First-principles data

r2SCAN gives SrAu2O4 (I41/a) an effective mass of electrons in the (001) plane of 2.3 m_0 and an electron effective mass me* along the c direction of 5.4 m_0.
r2SCAN predicts that LaY₂Mg₃Ir₂Pd (#38) has an ε2 at 0.5 eV excluding the intraband (Drude) term of 73, an ε2 at 0.75 eV excluding the intraband (Drude) term of 56, an ε2 at 1 eV excluding the intraband (Drude) term of 41, an ε2 at 1.25 eV excluding the intraband (Drude) term of 31, an ε2 at 1.5 eV excluding the intraband (Drude) term of 25 and an ε2 at 2 eV excluding the intraband (Drude) term of 18.
r2SCAN+rVV10 predicts that Tl₂B₂S₅ (#63) has an electron effective mass of 1.20 m_0.
r2SCAN+U predicts that lukechangite-(Ce) (Na₃Ce₂(CO₃)₄F) has a stiffness coefficient c11 of 164 GPa, a stiffness coefficient c12 of 74.5 GPa, a stiffness coefficient c13 of 39.7 GPa, a stiffness coefficient c33 of 134 GPa and a stiffness coefficient c44 of 13.0 GPa.
r2SCAN gives CaMg₃Au (#11) (remark: elastically unstable) a stiffness coefficient c44 of 1.3 GPa, a stiffness coefficient c55 of 18.4 GPa, a stiffness coefficient c66 of 14.4 GPa, a stiffness coefficient c15 of 1.1 GPa, a stiffness coefficient c25 of 1.3 GPa and a stiffness coefficient c35 of -4.6 GPa.
r2SCAN gives WMn₃Pd₁₂ (#123) a tungsten 5d occupation number per atom of 4.7, a W 5d-band center vs. EF (occupied states) of -3.56 eV, a manganese 3d occupation number per atom of 5.4, a Mn 3d-band center vs. EF (occupied states) of -2.92 eV, a palladium 4d occupation number per atom of 9.3 and a Pd 4d-band center vs. EF (occupied states) of -2.94 eV.
r2SCAN predicts that tricalcium tellurate (#148) has an incompressibility of 112 GPa.
r2SCAN+rVV10 gives C₁₄H₂₄Cu₂O₁₈ (#2) a closest H–O contact distance of 0.97 Å, a closest H–C contact distance of 1.08 Å, a closest C–O contact distance of 1.25 Å, a C–C nearest-neighbor distance of 1.38 Å and a closest Cu–O contact distance of 1.94 Å.
r2SCAN gives BaPtCm₂O₅ (#127) a Vzz at the Ba nucleus of -4.85 ×10²¹ V/m², a ηQ(Ba) of 0.00, an abs(CQ) for Ba of 27.7 MHz and a highest Ba NQR frequency of 13.8 MHz.
r2SCAN+rVV10 gives ZrSeS2 (P21/m) a ∂Eg/∂p of -36.7 meV/GPa, a calculated bandgap volume deformation potential αV of 1.29 eV, a calculated direct band gap deformation potential ∂Eg,dir/∂ln V of 1.04 eV and a bulk modulus B of 35.3 GPa.
r2SCAN+U gives KTiVF₆ (#15) an average K Bader charge of 0.92 e, an average Ti Bader charge of 2.20 e, an average V Bader charge of 1.62 e and an average F Bader charge of -0.79 e.
r2SCAN predicts that TaNbVRu (#99) has a wavelength of the dip in R(λ) of 520 nm and a minimum reflectance of the dip of 52 %.
r2SCAN predicts that Y₃Zr₃TaN₈ (#166) has a Vzz at the Y nucleus of -5.10 ×10²¹ V/m², a ηQ(Y) of 0.59, a Vzz at the Zr nucleus of 2.62 ×10²¹ V/m², a ηQ(Zr) of 0.54, an abs(CQ) for Zr of 11.2 MHz and a highest Zr NQR frequency of 3.18 MHz.
r2SCAN+rVV10 gives LiNO₃·3H₂O (#63) an abs(CQ) for N of 0.162 MHz and a highest N NQR frequency of 0.151 MHz.
r2SCAN gives Ti₃Si (#82) a stiffness coefficient c16 of 12.4 GPa.
r2SCAN gives the 119Sn Mössbauer parameters of Hf₃Rh₂Sn₃ (#189) an isomeric shift of Sn referred to CaSnO₃ or SnO₂ of 1.78 mm/s, a quadrupole splitting (QS) at the Sn site of 0.82 mm/s, a Vzz at the Sn nucleus of -9.76 ×10²¹ V/m² and a ηQ(Sn) of 0.28.
r2SCAN+rVV10 gives K3PaSn2Te6 (C2/m) a VB1–VB2 splitting of 0.42 eV.
r2SCAN predicts that BaIrB (#64) has an unscreened Drude ħω_p of 2.50 eV, a smallest principal value of unscreened ħω_p of 1.64 eV, a lowest plasmon frequency of 10.96 eV, a solar-weighted absorptance of an optically thick sample of 53 %, a T_vis of a 10 nm film of 34 % and a hyperbolic window width of 0.00 eV.
r2SCAN gives Ti3CrIr2 (Cmmm) a real part ε1 of the complex permittivity for 633 nm light of 8.1 and an imaginary relative permittivity (2nk) at 633 nm of 41.
r2SCAN predicts that Mo2Rh3Ir3 (Pm) has an unscreened Drude ħω_p of 4.99 eV, a smallest principal value of unscreened ħω_p of 4.80 eV, a solar-weighted absorptance of an optically thick sample of 34 %, a T_vis of a 10 nm film of 8 %, a hyperbolic window width of 0.00 eV and an average imaginary part of the interband relative permittivity (800–2500 nm) of 52.
r2SCAN gives ordered Mg₀.₈Cd₀.₂S (#119) a hull distance of 27 meV atom⁻¹, an energy of cohesion of 3.75 eV/atom and a density of 2.65 g cm⁻³.
r2SCAN predicts that ordered Hf₀.₅Zr₀.₅Ga (#119) has a shear modulus of elasticity of 84.8 GPa, a tensile modulus of 208 GPa, a transverse contraction ratio of 0.23, a density of 9.03 g cm⁻³, a bulk modulus B of 128 GPa and a universal elastic anisotropy (AU) of 0.51.
r2SCAN+rVV10 gives CmSeBr (#14) a conduction-band density-of-states effective mass of 9.4 m_0, a NC (300 K) of 7.2e+20 cm⁻³, an energy difference from the first conduction band to the next with the same spin of 0.00 eV, a hole effective mass of 0.85 m_0, a m*_DOS,h of 3.3 m_0 and a NV (300 K) of 1.5e+20 cm⁻³.
r2SCAN+rVV10 shifted to the HSE06 gap gives CsRbSr2As2 (P4mm) a static refractive index n(0) of 2.39, a high-frequency relative permittivity of 5.72, a refractive index n (λ = 589 nm) of 2.85, a long-wavelength refractive-index anisotropy of 0.007, a Δn at 589 nm of 0.001 and a direct-transition absorption onset at α = 1 × 10⁴ cm⁻¹ of 2.20 eV.